{"formula": "K3Nb2BiO9", "sg": "P-3m1", "case": "neutral K vacancy (site 1 of 2), 30-atom cell", "xc": "HSE06", "theoretical max. energy gap near E_F [eV]": 2.105, "theoretical HOMO-LUMO gap [eV]": 0.000, "total magnetic moment per cell [μB]": 1, "largest atomic spin magnetic moment [μB]": 0.136}
{"formula": "Sr₂PtI", "sg": "P2₁/m, No. 11", "xc": "GGA-PBEsol", "formation energy from the elements [eV per atom]": -1.2}
{"formula": "KICl₂ (001)", "sg": "C2/c, No. 15", "case": "8.7 Å film", "xc": "r²SCAN+D3(BJ)-ATM+SOC", "surface formation energy [J m⁻²]": 0.1}
{"formula": "BaCu₂P₂ (100)", "sg": "P4/nmm, No. 129", "case": "6.3 Å film", "xc": "vdW-DF-cx", "remark": "doubtful: it includes the strain energy of another functional's geometry", "surface formation energy [J m⁻²]": 1.1}
{"formula": "TaNi₄Al₅ (110)", "sg": "P4/mmm, No. 123", "case": "6.0 Å film", "xc": "PET-OMat-S (machine-learned potential)", "surface formation energy [J m⁻²]": 1.7}
{"formula": "Pd₆InSb", "sg": "P4/mmm, No. 123", "xc": "rev-vdW-DF2", "density of electronic states g(E) within roughly 0.4 eV on either side of the Fermi level [states/eV per atom]": 0.450}
{"formula": "InGaWO₆", "sg": "P4̄2₁m, No. 113", "case": "neutral W vacancy, 36-atom cell", "xc": "HISS", "theoretical max. energy gap near E_F [eV]": 3.794, "theoretical HOMO-LUMO gap [eV]": 3.794, "total magnetic moment per cell [μB]": 6, "largest atomic spin magnetic moment [μB]": 0.896}
{"formula": "HfPdCuSi₂ (100)", "sg": "I4̄m2, No. 119", "case": "7.5 Å film", "xc": "r²SCAN", "density of electronic states g(E) within roughly 0.2 eV on either side of the Fermi level [states/eV per atom]": 0.348}